{"formula": "oxygen interstitial near the heterointerface of an amorphous Al₂O₃ film on amorphous SiO₂", "case": "layer: amorphous Al₂O₃, distance from interface 1: 4.7 Å, bonded atoms: 2 Al + 1 O (charge +1), 3 Al (charge -2)", "xc": "HSE06", "remark": "one site in one model; a metastable level; includes a wider rearrangement of the stack; the defect moves or rebonds away from this site; not converged with the cell's size; its depth differs with its charge; this method missed its lab check", "transition level above valence band of amorphous Al2O3 (-1/-2) [eV]": 1.42, "transition level below conduction band of amorphous Al2O3 (-1/-2) [eV]": 4.01, "transition level above valence band of amorphous SiO2 (-1/-2) [eV]": 1.94, "transition level below conduction band of amorphous SiO2 (-1/-2) [eV]": 5.53}
{"formula": "Ga_As near the Al₂O₃/cation-terminated In₀.₅Ga₀.₅As(001) interface", "case": "site 2.6 Å inside In₀.₅Ga₀.₅As from interface 1, where the upper (001) face of In₀.₅Ga₀.₅As, terminated by cations, meets Al₂O₃, with 2 Ga and 2 In nearest neighbours", "xc": "HSE06", "remark": "one site in one model; one charge is only metastable; includes a wider rearrangement of the stack; not converged with the cell's size; this method missed its lab check", "transition level above valence band of amorphous Al2O3 (0/-2) [eV]": 3.47, "transition level below conduction band of amorphous Al2O3 (0/-2) [eV]": 1.97}